Computed values

Q: What does HSE06 hybrid DFT give for Te at the Cu position (TeCu) (site 1 of 2) in kesterite copper zinc tin selenide (I-4, no. 82) (1 of 8 replaced) (remark: doubtful: a missing or small moment may come from starting with too little spin, or none)?
A: The calculated gap between filled and empty levels is 0.000 eV.

Q: What does PET-OMAD-S (machine-learned potential) give for chalcopyrite copper aluminum selenide?
A: The formation energy is -0.6 eV/atom.

Task: estimate the HISS result for Ir2Pt (P-3m1, no. 164).
Answer: density of states within about 0.2 eV of the Fermi level 0.750 states/eV per atom and mean Fermi velocity 6.702 10⁵ m/s

Task: estimate the GGA-PBEsol result for ScAg3As2O7N (Cm, no. 8) (two dopants in close proximity).
Answer: net spin moment of the cell 2 μB and largest spin moment on one atom 0.590 μB

Q: What does GGA-PBEsol give for a neutral Ge-on-Pt antisite in Ba2Pt6GaGe (R-3m) (30-atom cell, from the pure elements)?
A: The formation energy is 0.5 eV.

Q: What does SOGGA give for Pb at the vanadium position (Pb(V)) in vanadium aluminium carbide MAX phase (P63/mmc, no. 194) (dopant: Pb, 6.25%)?
A: The density of states within about 0.4 eV of the Fermi level is 0.548 states/eV per atom.

Task: estimate the GGA-PBEsol result for a film, in (100) orientation, of RhPdAs (thickness: approx. 8 Å, indexing: ordered cell, substitution: Cu for outermost Rh).
Answer: density of states within about 0.2 eV of the Fermi level 0.508 states/eV per atom

Q: What does GGA-PBEsol give for Ga at the Ge position (GaGe) (site 2 of 2) in BeZnGe2N4 (I-4, no. 82) (1 of 10 replaced)?
A: The substitution energy is 1.2 eV.

Q: What does r2SCAN+D3(BJ)-ATM give for the neutral Zn vacancy (VZn) (site 2 of 3) in MgZn7O8 (I-42m, no. 121) (32-atom simulation cell)?
A: The net spin moment of the cell is 1.997 μB and the largest spin moment on one atom is 0.395 μB.

Q: What does r2SCAN meta-GGA give for Sc3InAl2N6 (Pmmm, no. 47)?
A: The lattice constant a is 3.086 Å, the lattice constant b is 4.429 Å and the lattice constant c is 9.349 Å.

Q: What does PET-OMAD-S (machine-learned potential) give for Mg4Pt5Al (P4/mmm, no. 123)?
A: The volume is 15 Å³/atom.

Q: What does DFT-LDA give for a sheet of NiTeS (remark: doubtful)?
A: The work function is 4.6 eV.

Task: estimate the GGA-PBEsol result for the Fe5Co4Pd(110) surface (P4/m, no. 83) (9.0 Å thick layer).
Answer: surface energy 2.8 J/m2

Q: What does BEEF-vdW give for the (100) surface of In4GeS3 (I4/mmm) (11.2 Å film)?
A: The work function is 4.4 eV.

Q: What does r2SCAN meta-GGA give for Mg7YZn5 (C2, no. 5)?
A: The density of states within about 0.4 eV of the Fermi level is 0.300 states/eV per atom.

Task: estimate the r2SCAN meta-GGA result for the Co3PtNi3(0001) surface (P63/m, no. 176) (10.2 Å thick layer).
Answer: mean distance to the nearest neighbour 2.462 Å, distance between the film's outermost nuclei 8.431 Å and shortest distance between two atoms 2.435 Å